formula & space group & system & theory & remark & electron work function [eV] \\
\hline
Sc$_{3}$Ru$_{2}$Ni(110) surface & P4/mmm, tetragonal & 9.0 Å film & GGA-PBEsol & - & 4.06 \\
SrLaZn$_{2}$Si$_{2}$(11$\bar{2}$0) surface & P$\bar{3}$m1, trigonal & 4.2 Å film & HSE06 & - & 2.97 \\
La$_{6}$PtZn$_{5}$(010) surface & Cmmm, orthorhombic & 7.8 Å film & HSE06 & - & 3.10 \\
TaNbMoMn(110) surface & P4mm, tetragonal & 6.6 Å film & GGA-PBEsol & - & 4.67 \\
In$_{2}$Ga$_{2}$PSb$_{3}$(11$\bar{2}$0) surface & R$\bar{3}$m, rhombohedral & 9.9 Å film & HSE06 & - & 4.41 \\
YbAu3 & Pmmn & (001) surface, 15.6 Å film & HSE06 & doubtful & 3.31 \\
Mg$_{2}$Y$_{3}$Au$_{2}$AgIn(110) surface & Amm2, orthorhombic & 3.8 Å film & HSE06 & - & 3.19 \\
Ti$_{2}$Al$_{3}$(110) surface & P4/m, tetragonal & 17.7 Å film & HSE06 & - & 3.70 \\